Simulation summary

HSE06 hybrid DFT run on TiNb3Mo4 (Pmmm, no. 47) finished: formation energy per atom = -0.1 eV atom⁻¹
r²SCAN+D3(BJ) run on LuSbI6 (C2, no. 5), two-dimensional (2D) nanosheet, 2-layer finished: ionization potential (IP) = 6.4 eV
rVV10 run on Bi3InSe6 (P2_1/m, no. 11), S_Se defect (site 2 of 6), 1 in every 24 substituted (remark: doubtful: it includes the strain energy of another functional's geometry) finished: substitutional energy = -0.2 eV
DFT-LDA run on Mn3Ge (Pm-3n, no. 223) finished: magnetic moment = 0.4 μB/atom [experiment: Mn3Ge (D0_22, I4/mmm): saturation moment per atom = 0.23 μB (298 K, composition Mn3.4Ge)]
r²SCAN+rVV10 run on TlNi3O6 (C2/m), (010) surface, 16.9 Å film finished: largest local magnetic moment (spin contribution) = 0.816 μ_B
HISS run on Pb2CdSeTe2(100) (C2/m, no. 12), 13.0 Å thin film finished: calculated minimum direct energy gap = 1.743 eV
TASK run on Ru9Ir5 (P3m1, no. 156), Co_Ru defect (site 4 of 9), 11.1% Co-doped (remark: doubtful) finished: total magnetization of the cell = 2.177 μ_B
TM run on TaCoCuAl (P4mm, no. 99) finished: density of states within about 0.4 eV of the Fermi energy = 0.639 states/eV per atom
HSE06 hybrid DFT run on Rh4NiIn5(101) (P4/mmm, no. 123), 9.2 Å thin film finished: density of states within about 0.2 eV of the Fermi energy = 0.459 states/eV per atom
HSE06 hybrid DFT run on SrPd2Sb(100) (Pnma, no. 62), 3.9 Å thin film finished: density of states within about 0.2 eV of the Fermi energy = 0.745 states/eV per atom
HSE06 hybrid DFT run on ordered In0.2Al0.8P0.6Sb0.4(11-20) (R3m, no. 160), 6.2 Å thin film finished: γ_surf = 0.7 J/m2
DFT (PBEsol) run on Ni6Zn2C (P4/mmm, no. 123), N_C defect, 1 in every 4 substituted finished: a = 3.692 Å, c = 6.943 Å, mean distance between the dopant and its 6 nearest neighbours = 1.841 Å, relative change in volume per atom = 0.011 %